First-principles data

We ran r2SCAN+rVV10 on MoO2Cl2 adsorbed on a full inhibitor layer of butyltrihydroxysilane (bound by Si(nBu)(OH)3 + H* → SiC4H11O2* + H2O; 2.8 per nm²), less one molecule per cell, on amorphous SiO2 with 4.1 OH per nm² (1.45 nm² cell) (remark: one patch of a glass that a learned potential made; the slab has a lower form) and found that its shortest distance from the molecule's O to an inhibitor's H is 1.91 Å, its shortest distance from the molecule's Mo to the surface's O is 2.50 Å, its shortest distance from the molecule's Mo to an inhibitor's O is 2.19 Å, its height of the precursor's Mo above the undisturbed layer's top heavy atom is -3.4 Å and its net Bader charge of the adsorbed molecule is -0.13 e.